| formula | symmetry | case | functional | remark | result |
|---|---|---|---|---|---|
| CH2NH2* ⟶ CH2NH* + H* at the Si-terminated (011) facet of RhSi (MnP structure type, lattice constants b < a < c) | - | - | rev-vdW-DF2 | not checked against measurements | reaction energy E_rxn, non-interacting separate adsorbates 0.20 eV |
| gaseous Hf(NEt2)3 | - | name: tris(diethylamido)hafnium | ωB97X-D3(BJ) | - | zero-point vibrational energy (ZPVE) 11.356 eV |
| RbAgF3 | I4/mcm, no. 140 | relaxed using the r2SCAN functional | DFT-PBEsol | - | vF (Fermi-surface average) 4.61 ×10⁵ m/s |
| amorphous SiOCN with 11% H (modelled as Si40O40N18C10H14) | - | one CO molecule, at one cell's bottleneck, in a ring of 11 Si, 1 C, 3 N and 7 O atoms, centred 2.24 Å from the nearest atom of the undisturbed glass, closest contact C to H 2.34 Å | r2SCAN on r2SCAN+rVV10 geometries | not checked against measurements; the glass is a bond-switching model; for the intact gas, which may also react with the glass | permeation energy barrier ΔE_perm (top of the easiest pathway through the glass, with the free gas as zero) 0.33 eV; overall diffusion barrier along the optimal minimum-energy path (MEP) through the glass, referenced to the lowest-energy site 0.47 eV |
| Si(100)-(2×1), with one NH2 and one H on each dimer, and every NH2 on the same side of the row | - | Cl atom (bonded to Si; Cl-Si 2.08 Å) of intact adsorbed SiH2Cl2, coverage 0.85 per nm² | PBEsol ΔSCF on r2SCAN+rVV10 geometries | not checked against measurements; at best metastable, as a reacted form is lower | Cl 2p3/2 binding energy minus that of Cl bonded to Si in gaseous SiH2Cl2 -2.70 eV |
| CoCp2 adsorbed on bare NiSi(010), in the setting Pnma, whose b is the shortest axis | - | coverage 0.89 per nm², intact | rev-vdW-DF2 | not checked against measurements; partly dissociated, with a bond stretched by over 18%; the thin slab distorts; the surface is metastable, as it has a lower form | electronic adsorption energy ΔE_ads, exothermic negative -1.42 eV |
| CsCl-type RhZn | - | - | rev-vdW-DF2 | not checked against measurements | harmonic ΔG of formation at 200 °C -0.351 eV per atom; harmonic ΔG of formation at 300 °C -0.347 eV per atom; harmonic ΔG of formation at 400 °C -0.343 eV per atom |
| a free-standing (111) film of 5 cation layers cut from polar orthorhombic (Pca21) HfO2 | - | polar axis c, with 1 HCl taken up on each face per 45 Å² cell | r2SCAN on r2SCAN+rVV10 geometries | not checked against measurements; sensitive to the arrangement of H | vacuum level on the side the polarization points toward minus that on the opposite side -2.36 eV |
| zinc blende ZnO with uncompensated vacancies on 2.08% of the O sites | - | fully relaxed Zn48O47 supercell | DFT (LDA) | not checked against measurements | E − Ewz 11.2 meV per formula unit |
| InGaZnO4 (IGZO) | P2/m, no. 10 | Cr-on-Ga substitution, Ga and Zn ordered in rows, charge +2, spin 1/2, about Cs symmetry, nucleus: Ga with 5 O at 1.86 to 2.10 Å, 3.33 Å from the atom with the most spin, mean of 2 alike | DD-PBE0 on HSE06 geometries | the isotropic part lacks core polarization | ⁶⁹Ga isotropic hyperfine coupling 6.01 MHz; axial hyperfine coupling constant b of ⁶⁹Ga (with A∥ = a + 2b) 0.41 MHz |
| gas-phase ligand exchange between MoO2Br2 and AlH3 to form MoH(O)2Br and AlH2Br | - | - | CCSD(T)//ωB97X-D3(BJ) | not checked against measurements | ΔH of reaction at 298 K -25.8 kJ/mol |
| hafnon (hafnium orthosilicate) | - | Si vacancy, net magnetization 1 μB (q = -1), 2 μB (q = -2), metastable geometry for q = -1 | hybrid DFT (HSE06) | may be a broken-symmetry spin state; one charge is never the lowest (negative U); the spin is unsure; such barriers missed their lab check, and real ones can be far lower | classical barrier to hole trapping by the defect in charge state -2, from configuration-coordinate curves 0.50 eV; hole capture barrier from Marcus theory (initial charge state -2) 0.18 eV |
| RuH on the Al-terminated (100) surface of RuAl | - | - | RPBE//rev-vdW-DF2 | the same calculation in rev-vdW-DF2 missed its lab check | E_f relative to Ru(s) and H2(g) 0.79 eV |
| PdBi | P63/mmc, no. 194 | relaxed using the r2SCAN functional | r2SCAN + Boltzmann transport with a constant relaxation time | this method missed its lab check on Hall coefficients for a constant mean free path | ordinary low-field Hall coefficient RH for B ∥ a at 295 K (negative for electrons) -0.904 ×10⁻¹⁰ m³/C; 295 K low-field ordinary Hall coefficient (B along c, electrons negative, holes positive) -1.62 ×10⁻¹⁰ m³/C; ordinary Hall effect (OHE) coefficient averaged over orientations at 295 K (weak field, negative for electrons) -1.14 ×10⁻¹⁰ m³/C |
| gas-phase reaction SbH2Cl → SbH + HCl | - | - | ωB97M(2)//PBE0-D3(BJ) | not checked against measurements | enthalpy change of the reaction at 298 K 146.2 kJ/mol |
| ordered Si0.5Ge0.5 | F-43m, no. 216 | primary knock-on germanium atom, one 24.8 eV recoil event along [0.75 0.4 1] in a 144-atom cell at 0 K, 4-fold coordinated by Si, launched 54° from the vector to a bonded neighbour, initial line of flight passing 1.3 Å from the Ge atom 3.7 Å ahead | r2SCAN molecular dynamics | - | distance of the primary knock-on atom (PKA) from its initial position at 668.17 fs 7.52 angstrom |
| reaction Mo(N(CH3)2)4(g) + 2 CH3CH(CH3)OH(g) → Mo(s) + 2 CH3C(CH3)O(g) + 4 HN(CH3)2(g) | - | - | ωB97M-V with measured sublimation enthalpies | this method missed its lab check | change in enthalpy on reaction, ΔH, at 298 K -1.22 eV |
| t-ZrO2:Ga (P42/nmc) with 12.5% Ga on the cation sublattice and 3.12% charge-compensating V_O on the O sublattice | - | in-plane lattice fixed to the polar phase's (111) plane at -2% biaxial strain, most stable orientation of this phase, one Zr28Ga4O62 special quasirandom structure | r2SCAN+rVV10 | the tetragonal cell is distorted, and is tetragonal only on average | effective coordination number of gallium 4.2; mean Ga bond length 1.885 angstrom; effective coordination number of zirconium 6.7; mean Zr bond length 2.142 angstrom; effective coordination number of oxygen 3.2; mean O bond length 2.105 angstrom |
| loss of S⁻ from IrS3 on gas-phase electron attachment to leave neutral IrS2 | - | - | r2SCAN-D4//ωB97X-D3(BJ) | not checked against measurements | thermochemical threshold at 0 K 2.08 eV |
| near-interface V_O, SiO2 on Si-strained Si0.75Ge0.25(110) | - | in a-SiO2, 5.5 Å from interface 2, site bonded to 2 Si, EF at the Si0.75Ge0.25 VBM, referenced to molecular O2 | hybrid DFT (HSE06) | one site in one model; not checked against measurements | defect formation energy in charge state +1 7.71 eV; defect formation energy in charge state 0 6.03 eV |
| bixbyite indium sesquioxide | - | Cu-on-In substitution, spin-1 defect with charge 0, at the indium site surrounded by 6 oxygen atoms at an average of 2.18 Å, symmetry close to S6 | DD-PBE0 on HSE06 geometries | - | net spin magnetization summed over all Cu sites 1.02 electrons; net spin magnetization summed over all In sites -0.01 electrons; net spin magnetization summed over all O sites 0.99 electrons |
| Re(0001) at a terrace loading of 1.0 F/nm² | - | etch step *ReO3 + *F → ReO3F(g) (the Re is an adatom, and takes F from the terrace), A = 1.05 nm² per surface cell | r2SCAN+rVV10 | not checked against measurements; the product is barely a minimum | reaction energy excluding product desorption 0.97 eV; reaction energy of the product desorption step 2.44 eV |
| BaPd2As2 | P4/mmm | r2SCAN structure | DFT-PBEsol | - | Sharvin conductance per unit area through the (001) plane 0.293 ×10¹⁵ S/m²; Sharvin conductance per unit area through the (100) plane 0.336 ×10¹⁵ S/m²; Sharvin conductance per unit area through the (110) plane 0.410 ×10¹⁵ S/m²; Sharvin conductance per unit area through the (101) plane 0.348 ×10¹⁵ S/m²; Sharvin conductance per unit area through the (111) plane 0.385 ×10¹⁵ S/m² |
| amorphous SiO2 surface bearing 4.1 OH groups per nm² | - | reaction O-H* + Ru(tmm)(CO)3 → O-Ru(CO)3(tmm·H)* (Ru(tmm)(CO)3 = tricarbonyl(trimethylenemethane)ruthenium) at a full inhibitor layer of pivalic acid (bound by tBuCOOH + OH* → C5H9O2* + H2O; 2.8 per nm²), less one molecule per cell,, in-plane cell area 1.45 nm², pressure of the gas 10 Pa | transition-state theory on HSE06-D3(BJ)//r2SCAN+rVV10 | not checked against measurements; an unconfirmed saddle; one patch of a glass that a learned potential made; the product can fall back, so it assumes a further step that takes 1 s; the slab has a lower form; with estimated vibrations | log10(r_net / s⁻¹) per site at 150 °C, competing reactions neglected -12.1; log10(r_net / s⁻¹) per site at 250 °C, competing reactions neglected -11.2; log10(r_net / s⁻¹) per site at 350 °C, competing reactions neglected -11.7 |